Calculated properties

With r²SCAN shifted to the HSE06 gap, we obtain for NaCaCuF₆ in P3̄1c a threshold energy for direct absorption of 1 per micrometer of 4.31 eV, a computed optical absorption onset relative to Eg of 0.13 eV, a threshold energy for direct absorption of 10 per micrometer of 4.37 eV, a linear absorption coefficient (direct transitions, 589 nm) of 0.00 per μm and a limiting efficiency of a 0.5-micrometre-thick solar cell based on the direct absorption spectrum of 0.0 %.
Calculations on MgAl₂Se₄ in R3̄m with GW (G₀W₀@r²SCAN) yield a computed VBM–CBM gap of 2.87 eV.
Calculations on NbPdBi in I4/mmm with r²SCAN yield a minimum niobium–palladium bond distance d_min of 2.84 angstrom and a minimum palladium–bismuth bond distance d_min of 2.93 angstrom.
With r²SCAN, we obtain for BaSrF₄ in P4/mmm a splitting of the top two valence bands of 0.08 eV.
Calculations on C₁₃H₁₃NOS in Pc with r²SCAN+rVV10 shifted to the HSE06 gap yield a static refractive index n(0) of 1.83, an ε_inf of 3.33, a n(589 nm) of 1.88, an optical birefringence (λ → ∞) of 0.341, a birefringence Δn at 589 nm of 0.392 and an Abbe coefficient of 21.
With r²SCAN, we obtain for RbLiTlF₅ in C2/c a Li NQCC (absolute value) of 0.026 MHz, a max. NQR freq. (Li) of 0.013 MHz, an electric field gradient (EFG) Vzz at thallium nuclei of 10.2 ×10²¹ V/m² and a η of the EFG at Tl of 0.75.
With r²SCAN+rVV10, we obtain for KNa₄SnSb₃ in P2₁/c a n(K 3p) per atom summed over filled states of 6.0, an occupied K 3p band center relative to the valence band maximum of -14.47 eV, a n(Sn 5s) per atom summed over filled states of 1.4, an occupied Sn 5s band center relative to the valence band maximum of -7.64 eV, a n(Sn 5p) per atom summed over filled states of 2.5 and a n(Sb 5s) per atom summed over filled states of 1.7.
Calculations on NaPbZnCl5 in C2/c with r²SCAN+rVV10 yield a n(Pb 6s) per atom summed over filled states of 2.0, an occupied Pb 6s band center relative to the valence band maximum of -5.95 eV, a n(Pb 6p) per atom summed over filled states of 1.2, a n(Zn 3d) per atom summed over filled states of 10, an occupied Zn 3d band center relative to the valence band maximum of -4.92 eV and a n(Cl 3p) per atom summed over filled states of 5.6.
With r²SCAN+rVV10, we obtain for C₁₅H₁₀Cl₂N₂O₂ in P1̄ a DOS effective mass md* of the conduction band of 6.3 mₑ, a 300 K effective density of conduction-band states NC of 4e+20 per cm³, a gap to the next-higher conduction band of 0.00 eV, a mh* of 3.7 mₑ, a valence-band density-of-states effective mass of 7.5 mₑ and a NV (300 K) of 5.2e+20 per cm³.
Calculations on NaCdGaF₆ in P3̄1c with r²SCAN with spin–orbit coupling yield a valence-band spin splitting of 0.00 meV, a coefficient α of the SOC-induced valence-band spin splitting of 0.00 eV Å, a spin-orbit-induced spin splitting in the conduction band of 0.00 meV and a SOC-induced spin-splitting parameter α (conduction band) of 0.00 eV Å.
With r²SCAN shifted to the HSE06 gap, we obtain for KSbO(OH)₄ in P1̄ a threshold energy for direct absorption of 1 per micrometer of 5.77 eV, a computed optical absorption onset relative to Eg of 0.49 eV, a threshold energy for direct absorption of 10 per micrometer of 6.43 eV, a linear absorption coefficient (direct transitions, 589 nm) of 0.00 per μm and a limiting efficiency of a 0.5-micrometre-thick solar cell based on the direct absorption spectrum of 0.0 %.
Calculations on AgSBr3 in P-1 with HSE06 yield a computed VBM–CBM gap of 0.00 eV.